Task: estimate the HSE result for Ca$_5$N$_4$SeSr$_3$ (Cm, no. 8).
Answer: mean separation ⟨d⟩ between calcium and its 3 closest neighbors 2.457 Å and mean separation ⟨d⟩ between strontium and its 3 closest neighbors 2.658 Å